At the DFT (r2SCAN) level, Mg3In2Ga2 (space group No. 12) shows a 400–700 nm absorption cross section per volume of a sphere in water in the small-particle limit of 5.2 μm²/μm³ and a 700–1350 nm absorption cross section per volume of a sphere in water in the small-particle limit of 1.4 μm²/μm³. According to DFT (r2SCAN), Mg8Pt6Sb (space group No. 148) has a 400–700 nm absorption cross section per volume of a sphere in water in the small-particle limit of 22 μm²/μm³ and a 700–1350 nm absorption cross section per volume of a sphere in water in the small-particle limit of 5.0 μm²/μm³. At the DFT (r2SCAN) level, VFeAu (space group No. 107) shows a 400–700 nm absorption cross section per volume of a sphere in water in the small-particle limit of 13 μm²/μm³ and a 700–1350 nm absorption cross section per volume of a sphere in water in the small-particle limit of 4.2 μm²/μm³. According to DFT (r2SCAN), YRhGe3 (space group I4mm) has a 400–700 nm absorption cross section per volume of a sphere in water in the small-particle limit of 11 μm²/μm³ and a 700–1350 nm absorption cross section per volume of a sphere in water in the small-particle limit of 3.9 μm²/μm³. According to DFT (r2SCAN), La4MgAg3 (space group Pmmm) has a 400–700 nm absorption cross section per volume of a sphere in water in the small-particle limit of 25 μm²/μm³ and a 700–1350 nm absorption cross section per volume of a sphere in water in the small-particle limit of 6.6 μm²/μm³. At the DFT (r2SCAN) level, Ni4GeSi3 (space group No. 11) shows a 400–700 nm absorption cross section per volume of a sphere in water in the small-particle limit of 14 μm²/μm³ and a 700–1350 nm absorption cross section per volume of a sphere in water in the small-particle limit of 7.0 μm²/μm³. At the DFT (r2SCAN) level, Ag5Sn3 (space group No. 63) shows a 400–700 nm absorption cross section per volume of a sphere in water in the small-particle limit of 12 μm²/μm³ and a 700–1350 nm absorption cross section per volume of a sphere in water in the small-particle limit of 2.6 μm²/μm³. At the r2SCAN+rVV10 level, TaTeSe (space group P21/m) shows a 400–700 nm absorption cross section per volume of a sphere in water in the small-particle limit of 19 μm²/μm³ and a 700–1350 nm absorption cross section per volume of a sphere in water in the small-particle limit of 7.8 μm²/μm³. According to DFT (r2SCAN), SrZn3Al2 (space group No. 63) has a 400–700 nm absorption cross section per volume of a sphere in water in the small-particle limit of 9.6 μm²/μm³ and a 700–1350 nm absorption cross section per volume of a sphere in water in the small-particle limit of 3.1 μm²/μm³. At the DFT (r2SCAN) level, Ba2Mg6PdGa (space group No. 166) shows a 400–700 nm absorption cross section per volume of a sphere in water in the small-particle limit of 20 μm²/μm³ and a 700–1350 nm absorption cross section per volume of a sphere in water in the small-particle limit of 5.1 μm²/μm³. At the DFT (r2SCAN) level, Ag4Au8Si (space group No. 25) shows a 400–700 nm absorption cross section per volume of a sphere in water in the small-particle limit of 31 μm²/μm³ and a 700–1350 nm absorption cross section per volume of a sphere in water in the small-particle limit of 2.1 μm²/μm³. At the DFT (r2SCAN) level, Ti4InBi (space group Cmmm) shows a 400–700 nm absorption cross section per volume of a sphere in water in the small-particle limit of 13 μm²/μm³ and a 700–1350 nm absorption cross section per volume of a sphere in water in the small-particle limit of 4.4 μm²/μm³.